Calculated properties

In2S2Se [R-3m] by MACE-MPA-0+D3(BJ) (machine-learned potential) -> formation energy -0.63 eV per atom
V2MoGe6 [C222] by BLYP (remark: doubtful: it includes the strain energy of another functional's geometry) -> formation energy 0.24 eV per atom
CoGaGe [Pnma] by DFT (PBEsol) -> formation energy -0.24 eV per atom
ordered Si0.5Sn0.5 [Pnnm] by LAK (remark: doubtful: it includes the strain energy of another functional's geometry) -> formation energy 0.16 eV per atom
Ti3MoAl2 [P-3m1] by DFT-LDA (remark: doubtful: it includes the strain energy of another functional's geometry) -> formation energy -0.40 eV per atom
HfPtSi [P2_1/m] by rev-vdW-DF2 (remark: doubtful: it includes the strain energy of another functional's geometry) -> formation energy -1.13 eV per atom
PbZrO3 [P2_1/c] by MS-PBEl (remark: doubtful: it includes the strain energy of another functional's geometry) -> formation energy -2.40 eV per atom
BaSr7Pb2Te10 [Amm2] by HSE06 hybrid DFT -> formation energy -1.65 eV per atom
Ba2Bi2O2Te3 [C2/m] by PBEsol+D3(BJ) (remark: doubtful: it includes the strain energy of another functional's geometry) -> formation energy -1.43 eV per atom
Sc5MoN6 [C2/m] by DFT (PBEsol) -> formation energy -1.84 eV per atom
Nb3V3CoRh [R3] by HSE06 hybrid DFT -> formation energy -0.14 eV per atom
ZrNiCuAl [F-43m] by HSE06 hybrid DFT (remark: doubtful: it includes the strain energy of another functional's geometry) -> formation energy -0.53 eV per atom